Simulation summary

Q: What does DFT-r2SCAN give for K3Lu3Se2S4 in #12 (remark: doubtful)?
A: The me* is 0.58 m0.

Task: estimate the DFT-HSE06 result for ZrPb3O8 in #21.
Answer: me* 0.29 m0

Q: What does DFT-PBEsol give for Na3LuO3 in #221?
A: The me* is 0.34 m0.

Task: estimate the DFT-r2SCAN result for HgPb3Se3Te in #160.
Answer: me* 0.20 m0

Task: estimate the TASK result for YAgSe2 in #156.
Answer: me* 0.92 m0

Q: What does OFR2 give for AlVO4 in #216?
A: The me* is 3.34 m0.

Q: What does DFT-r2SCAN give for K4Au4Se3S in Pm?
A: The me* is 0.47 m0.

Q: What does rVV10 give for Pb2SeBr2 in #166?
A: The me* is 0.25 m0.

Task: estimate the DFT (LDA) result for Mg2SnGeO6 in #146.
Answer: me* 0.33 m0

Task: estimate the DFT (LDA) result for K2ZnSiTe4 in #121.
Answer: me* 0.28 m0

Q: What does TASK give for RbLi2YCl6 in #148 (remark: doubtful)?
A: The me* is 3.11 m0.

Task: estimate the optB86b-vdW result for Ag4Au4SeS3 in #8.
Answer: me* 0.16 m0